Simulation summary

Formula & Space group & experiment & Functional & ΔH$_{f}$ [eV atom⁻¹] \\
\hline
MgFeBr$_{4}$ & No. 166 & - & r²SCAN+rVV10 & -1.2 \\
Cu$_{2}$GaAlS$_{4}$ & No. 82 & - & r²SCAN+rVV10 & -0.8 \\
KNO$_{3}$ & No. 160 & KNO3 (Pnma): formation enthalpy -493 kJ/mol (298 K) & PBE & -1.0 \\
RhTeI & No. 186 & - & r²SCAN+rVV10 & -0.4 \\
Bi$_{6}$Cd$_{3}$Te$_{2}$Cl$_{8}$ & No. 12 & - & r²SCAN+rVV10 & -0.9 \\
TlBiHgTe$_{3}$ & No. 63 & - & r²SCAN+rVV10 & -0.3 \\
Be5BCN3 & P-6m2 & - & HSE06 & -0.9 \\
orthorhombic NiGe & - & - & PBE & -0.3 \\
YOs$_{2}$C$_{2}$ & No. 164 & - & r2SCAN & 0.1 \\
Rb$_{2}$GeO$_{3}$ & No. 15 & - & r²SCAN+U & -1.9 \\
ScIr$_{3}$B$_{2}$ & No. 191 & - & PBE & -0.4 \\
LaB$_{2}$N$_{3}$ & No. 191 & - & r2SCAN & -1.1 \\
BaNbN2 & P4/nmm & - & r2SCAN & -1.1 \\
PdSnF$_{8}$ & No. 44 & - & HSE06 & -1.8 \\
KAlICl3 & Pna21 & - & r2SCAN & -1.8 \\
Ti$_{5}$Sn$_{2}$S$_{12}$ & No. 12 & - & r²SCAN+rVV10 & -1.3 \\
RhSbO$_{4}$ & No. 109 & - & r²SCANh & -1.3 \\
CsCrTe & No. 129 & - & r²SCAN+rVV10 & -0.6 \\
NiMn$_{2}$FeO$_{6}$ & No. 146 & - & r2SCAN & -1.7 \\
Lu$_{2}$O$_{2}$IF & No. 129 & - & HSEsol & -3.4 \\
KRuWO$_{6}$ & No. 46 & - & r²SCAN+U & -1.8 \\
Li3(CN2)(OCN) & P3m1 & - & r2SCAN & -0.8 \\
Sr2FeMoO6 & P4/mmm & - & r2SCAN & -2.6 \\
AgPS$_{3}$ & No. 12 & - & r²SCAN+D4 & -0.2 \\
HeNaCl & F-43m & - & PBE0 & -1.1 \\
KAgAu$_{2}$Se$_{2}$ & No. 12 & - & HSE06 & -0.5 \\
La$_{3}$OsIn & No. 221 & - & r2SCAN & -0.3 \\
tetragonal Heusler Rh$_{2}$FeSb & - & - & r2SCAN & -0.3 \\
HfGa4 & Cmcm & - & PBE & -0.2 \\
Na$_{2}$Ti$_{3}$O$_{7}$ & No. 11 & formation enthalpy -3479.8 kJ/mol (monoclinic, 298.15 K) & r2SCAN & -3.0 \\
YPt$_{3}$B & No. 107 & - & r2SCAN & -1.0 \\
cation-ordered orthorhombic ZnTiN$_{2}$ & - & - & PBE & -0.8 \\